DFT results

Within r²SCAN+rVV10, trigonal B1 F1 O3 Sn2 in P321 is found to have a mean atomic volume of 13.5 Å³/atom. Within r²SCAN+rVV10, orthorhombic Mo3 Na4 O14 W1 in Cmc21 is found to have a mean atomic volume of 14.0 Å³/atom. Within r2SCAN, triclinic Al1 Ba1 Be1 I7 in P1 is found to have a mean atomic volume of 44.5 Å³/atom. Li3Ge in R-3m was studied in r2SCAN, where its flat-surface solar absorptance equals 50 %, its plasmonic quality factor −ε_1/ε_2 at 555 nm equals 0.00, its reflectivity R(λ = 555 nm) equals 29 %, its visible light transmittance of a film 10 nm thick equals 48 %, its reflectance contrast between polarisations at 555 nm equals 34 points and its ratio of the second-largest to the largest principal plasma energy equals 0.78.